| compound | space group | theory | result |
|---|---|---|---|
| La2MgIn3 | Fmmm, No. 69 | r2SCAN | bare intraband plasma frequency ħω_p 2.62 eV; minimum unscreened plasma energy over polarizations 2.35 eV; first (lowest) plasmon energy 11.55 eV; quasi-static Q_LSPR (−ε1/ε2) at 633 nm 0.21; solar energy absorption of an opaque layer 45 %; luminous transmittance T_lum for a 10 nm thin film 26 % |
| C16H18N2O3 | P21, No. 4 | r²SCAN+rVV10 | Bader partial charge averaged over C sites 0.24 e; Bader partial charge averaged over H sites 0.13 e; Bader partial charge averaged over O sites -1.21 e; Bader partial charge averaged over N sites -1.32 e |
| Ra2Ca2Bi2O | I4/mmm | r²SCAN+rVV10 | calculated bandgap 0.71 eV |
| CaLu2O4 | Cmcm, No. 63 | r2SCAN | Vzz at the Ca nucleus 3.72 ×10²¹ V/m²; EFG asymmetry parameter η at the Ca site 0.48; unsigned quadrupole coupling constant (QCC) of Ca 3.67 MHz; highest-frequency Ca NQR line 0.767 MHz; Vzz at the Lu nucleus -13.9 ×10²¹ V/m²; EFG asymmetry parameter η at the Lu site 0.70 |
| Sr2MgGeN | P4/mmm | r2SCAN | Vzz at the Sr nucleus -11.3 ×10²¹ V/m²; EFG asymmetry parameter η at the Sr site 0.22; unsigned quadrupole coupling constant (QCC) of Sr 83.5 MHz; highest-frequency Sr NQR line 13.9 MHz; Vzz at the Mg nucleus -6.86 ×10²¹ V/m²; EFG asymmetry parameter η at the Mg site 0.00 |
| Ca2Au3Zn2 | C2/m | r2SCAN | volume-normalized absorption cross section of a small nanosphere in water (400–700 nm) 25 μm²/μm³; volume-normalized absorption cross section of a small nanosphere in water (700–1350 nm) 4.6 μm²/μm³ |
| LiCr(PO4)(OH) | P-1 | r²SCAN+U | magnetization M 0.33 μB/atom |
| CsMnO4 | Pnma | HSE06 | calculated lowest direct bandgap 3.53 eV; calculated fundamental gap including spin–orbit effects 3.51 eV |